Relaxed structures from a DFT study of C on O's site next to Zr on Si's site in SiO2 (P3221)

They can include metastable forms, forms that only their symmetry keeps from distorting, and reference structures, such as a clean host or a free molecule. Many lattices were held, and may come from another functional. Learned potentials proposed many of the starting structures, and made any amorphous part.

A supercell with the defect (1 C, 95 O, 47 Si and 1 Zr atoms, charge +1, net moment 1 μB), relaxed in HSE06:
144
Lattice="-12.2981 4.2602 0 -2.4596 -12.7805 0 7.3788 4.2602 10.8321" pbc="T T T"
Si -6.153 -2.084 0.029
Si -3.426 -6.205 0.249
O -12.03 2.848 0.519
O -4.644 -10.292 0.626
O -11.99 -6.13 0.638
O -7.064 -5.994 0.635
O -9.649 -1.682 0.734
O -7.141 2.475 0.672
O -4.743 -1.777 0.77
O -12.037 -2.779 1.01
O -9.507 -6.85 1.125
O -7.203 -2.568 1.142
O -2.168 -2.356 1.129
O -4.643 1.732 1.096
O -9.669 1.761 1.092
O -2.187 -11.009 1.163
O -4.586 -6.757 1.217
O -2.11 -5.854 1.245
Si -11.128 2.111 1.666
Si -3.648 -10.798 1.792
Si -10.971 -6.656 1.771
Si -6.055 -6.446 1.805
Si -8.624 -2.259 1.837
Si -3.639 -2.101 1.837
Si -6.078 1.979 1.776
Si -0.941 -6.822 2.046
O 0.302 -3.444 2.055
O -1.675 -8.211 2.388
O -11.518 -8.039 2.389
O -6.597 0.585 2.387
O -1.691 0.588 2.432
O -6.615 -7.754 2.539
O -9.194 -3.622 2.459
O -3.798 -3.573 2.594
O -5.904 -5.208 2.843
Zr -1.437 -3.89 2.776
O -5.916 3.083 2.937
O -3.641 -9.737 3.015
O -10.862 -5.584 2.969
O -8.445 -1.173 3.012
O 1.312 -1.193 2.956
O -3.531 -1.069 3.042
C -0.561 -5.719 3.439
Si -2.625 -8.656 3.63
Si -7.517 -8.53 3.628
Si -9.94 -4.445 3.621
Si -4.957 -4.21 3.648
Si -7.513 0.01 3.579
Si -10.02 4.201 3.571
Si -2.594 0.095 3.675
O -3.445 -7.396 4.212
O 1.347 1.107 4.179
O -8.447 1.16 4.197
O -3.579 1.219 4.246
O -8.566 -7.545 4.34
O -5.837 -3.032 4.269
O 0.406 -5.473 4.352
O -1.281 -2.93 4.399
O -10.927 -3.543 4.498
O -8.83 -4.999 4.64
O -6.523 -0.541 4.724
O -1.714 -9.23 4.826
O -4.057 -4.941 4.753
O -9.108 3.622 4.767
O -4.057 3.703 4.77
O -1.673 -0.438 4.887
Si 1.197 -6.487 5.381
Si -8.491 -6.356 5.424
Si -3.563 -6.335 5.422
Si -6.065 -1.908 5.425
Si 1.296 2.149 5.408
Si -8.549 2.247 5.382
Si -3.598 2.315 5.434
Si -1.188 -1.825 5.572
O -7.008 -6.184 6.015
O -9.707 -1.629 5.958
O 2.762 2.336 6.034
O -7.108 2.52 6.046
O -2.148 -6.033 6.111
O -2.13 2.467 6.07
O -4.667 -1.662 6.171
O 0.288 -1.65 6.196
O 2.741 -2.564 6.513
O -7.209 -2.37 6.462
O -4.572 -6.866 6.554
O 0.312 1.636 6.577
O -4.624 1.867 6.59
O -7.04 6.107 6.637
O 0.277 -6.801 6.657
O -2.183 -2.321 6.734
Si -8.648 -2.062 7.129
Si -6.022 -6.615 7.209
Si -1.14 1.91 7.216
Si 3.775 2.012 7.238
Si -6.09 2.079 7.214
Si -1.172 -6.53 7.295
Si 1.35 -2.26 7.259
Si -3.667 -2.182 7.326
O 3.156 -7.712 7.788
O 0.789 -3.651 7.849
O -1.661 0.516 7.842
O -1.71 -7.91 7.913
O -4.169 -3.61 7.864
O -6.546 0.689 7.876
O -4.067 4.825 7.943
O 3.379 0.658 8.015
O -5.979 -5.443 8.309
O 3.778 -5.187 8.291
O 3.746 3.249 8.276
O -1.087 -5.395 8.436
O -1.063 3.022 8.384
O -6.079 3.219 8.364
O 1.629 -1.243 8.488
O -3.636 -1.111 8.528
Si 2.208 -8.378 8.906
Si -5.069 -4.313 9.002
Si -0.152 -4.223 9.028
Si -7.445 0.04 9.041
Si -0.172 4.187 9.039
Si -2.604 0.008 9.052
Si -5.1 4.29 9.058
Si 2.488 -0.055 9.151
O 1.287 -7.251 9.578
O -1.07 -3.038 9.609
O -3.449 1.267 9.575
O -6.047 -3.261 9.712
O -1.122 5.288 9.721
O -5.985 5.498 9.677
O 1.454 1.009 9.784
O 4.2 -3.042 9.937
O -4.091 -4.948 10.108
O -6.52 -0.759 10.072
O 5.565 3.75 10.086
O 0.765 -4.786 10.24
O 0.782 3.547 10.171
O -1.701 -0.583 10.255
O 3.469 -0.582 10.35
O -4.304 3.617 10.286
Si 6.223 2.451 10.727
Si 1.272 -6.206 10.806
Si -6.068 -2.096 10.824
Si -1.146 -1.986 10.827
Si -3.658 2.246 10.824
Si -1.193 6.464 10.823
